Computed values

- PdLa₂BaO₅ (space group P4/mbm): r²SCAN ΔEf -2.9 eV atom⁻¹
- Nb₄₈Si₁₅As (space group P1): r²SCAN net spin moment 0.0 μ_B/atom
- Ga₇Ag₁₆SbB₈S₃₂ (space group I-4): r2SCANh ΔEf -0.5 eV atom⁻¹
- V₇HfSr₃₂N₃₂ (space group P1): r²SCAN (remark: the magnetic order is undecided) net spin moment 0.0 μ_B/atom
- In₅Co₂Zr₂Hf₂ (space group Pbam): r²SCAN ρ 9.38 g/cm3, atomisation energy per atom 4.50 eV atom⁻¹, D(EF) 0.48 per eV per atom
- NaLaCu2P2 (space group P-3m1): r2SCAN+rVV10 ΔEf -0.8 eV atom⁻¹
- Sb₂O₆Se (space group C2/c): r2SCAN+rVV10 STH level depth 1.27 eV, self-trapping energy of the hole polaron 0.40 eV
- MnGe2Se4 (space group C2/m): HSE06 calculated minimum direct band gap 0.52 eV